Calculated properties

formula & system & method & remark & thermodynamic energy threshold E$_{thr}$ at 0 K [eV] \\
\hline
gas-phase dissociative ionization e⁻ + AlMe2(vinyl) → AlMe2⁺ + C2H3 + 2 e⁻ & - & PBE0-D3(BJ)//ωB97X-D3(BJ) & not checked against measurements & 9.94 \\
electron-attachment-induced dissociation of gaseous NiCl$_{2}$(AsH$_{3}$) into Cl and isomerized NiCl(AsH$_{3}$)⁻ & - & B2GP-PLYP-D3(BJ)//ωB97X-D3(BJ) & not checked against measurements & 1.46 \\
gas-phase electron-impact dissociative ionization e + CH$_{2}$FCH=CH$_{2}$ → H⁺ + CH$_{2}$FCCH$_{2}$ + 2e & parent molecule: 3-fluoropropene & B2GP-PLYP-D3(BJ)//ωB97X-D3(BJ) & this method's mean absolute error is over its lab check's limit & 18.16 \\
gas-phase ion-pair process e⁻ + TaF(OH) → TaF⁺ + OH⁻ + e⁻ & - & ωB97M-V//ωB97X-D3(BJ) & not checked against measurements; a ground state's spin is unsure & 11.34 \\
gas-phase electron-impact dissociative ionization e + SiH$_{2}$F → SiH$_{2}$⁺ + F + 2e & - & PBE0-D3(BJ)//ωB97X-D3(BJ) & not checked against measurements & 14.35 \\
electron-impact ion-pair formation from gas-phase ZrF$_{4}$(OH$_{2}$) giving ZrF$_{3}$(OH$_{2}$)⁺ and F⁻ & - & B2GP-PLYP-D3(BJ)//ωB97X-D3(BJ) & not checked against measurements & 9.63 \\
gas-phase dissociative electron attachment e⁻ + TaF4(OSiMe3) → TaF4 + OSiMe3⁻ & - & r2SCAN-D4//ωB97X-D3(BJ) & not checked against measurements & 2.60 \\
gas-phase dissociative ionization e⁻ + InCl(NMe2)2 → In(NMe2)2⁺ + Cl + 2 e⁻ & - & r2SCAN-D4//ωB97X-D3(BJ) & not checked against measurements; a ground state's spin is unsure & 10.37 \\
the gas-phase dissociative ionization e⁻ + NiO → Ni + O⁺ + 2 e⁻ & - & PBE0-D3(BJ)//ωB97X-D3(BJ) & not checked against measurements; the double hybrid and the other functionals disagree & 17.41 \\
dissociative electron attachment to gas-phase ReO$_{3}$(NH$_{2}$) yielding O⁻ and ReO$_{2}$(NH$_{2}$) & - & ωB97M-V//ωB97X-D3(BJ) & not checked against measurements & 4.12 \\
dissociative electron attachment to gas-phase MoOI$_{2}$ yielding O⁻ and MoI$_{2}$ & - & PBE0-D3(BJ)//ωB97X-D3(BJ) & not checked against measurements & 4.99 \\
gas-phase dissociative electron attachment e⁻ + Si2Me6 → SiMe2(SiMe3) + CH3⁻ & - & PBE0-D3(BJ)//ωB97X-D3(BJ) & not checked against measurements & 3.67 \\
the gas-phase dissociative ionization e⁻ + ZrMeCl2 → ZrCl2 + CH3⁺ + 2 e⁻ & - & B2GP-PLYP-D3(BJ)//ωB97X-D3(BJ) & not checked against measurements & 12.89 \\
gas-phase dissociative ionization e⁻ + Cp → C5H4 (SMILES [C]1C=CC=C1) + H⁺ + 2 e⁻ & parent molecule: cyclopentadienyl radical & ωB97M-V//ωB97X-D3(BJ) & not checked against measurements & 18.30 \\
the gas-phase dissociative electron attachment e⁻ + Ni(CO)3(PMe3) → Ni(CO)3⁻ + PMe3 & - & r2SCAN-D4//ωB97X-D3(BJ) & not checked against measurements; the double hybrid and the other functionals disagree & 0.18 \\
gas-phase dissociative electron attachment e⁻ + Ga(C5Me5)Me → Ga(C5Me5) + CH3⁻ & - & ωB97M-V//ωB97X-D3(BJ) & not checked against measurements & 0.30 \\
electron-induced heterolysis of gas-phase Ag(NH$_{3}$) into the Ag anion and the NH$_{3}$ cation & - & CCSD(T)//ωB97X-D3(BJ) & not checked against measurements & 9.09 \\
reaction TeO$_{2}$(OH)$_{2}$(g) + e⁻ → TeO$_{2}$(OH)⁺(g, rearranged) + OH(g) + 2e⁻ & - & B2GP-PLYP-D3(BJ)//ωB97X-D3(BJ) & not checked against measurements & 12.12 \\
gas-phase electron-impact dissociative ionization e + SeO(OH) → Se(OH)⁺ + O + 2e & - & ωB97M-V//ωB97X-D3(BJ) & not checked against measurements & 13.17 \\
gas-phase ion-pair formation e⁻ + MoO2MeCl → Mo(O)MeCl⁺ + O⁻ + e⁻ & - & B2GP-PLYP-D3(BJ)//ωB97X-D3(BJ) & not checked against measurements & 13.57 \\
gas-phase electron-impact dissociative ionization e + FeCl(CO)$_{2}$ → Fe(CO)$_{2}$⁺ + Cl + 2e & - & PBE0-D3(BJ)//ωB97X-D3(BJ) & not checked against measurements; a ground state's spin is unsure & 10.64 \\
the gas-phase ion-pair formation e⁻ + Fe(CO)3(NCMe) → Fe(CO)3⁻ + MeCN⁺ + e⁻ & NCMe: acetonitrile & B2GP-PLYP-D3(BJ)//ωB97X-D3(BJ) & not checked against measurements; spin-contaminated; a ground state's spin is unsure & 11.47 \\
the gas-phase dissociative electron attachment e⁻ + RhOCl → RhO⁻ + Cl & - & ωB97M-V//ωB97X-D3(BJ) & not checked against measurements & 2.02 \\
reaction Nb(OH)$_{2}$(g) + e⁻ → Nb(OH)(g) + OH⁺(g) + 2e⁻ & - & ωB97M-V//ωB97X-D3(BJ) & not checked against measurements & 18.49 \\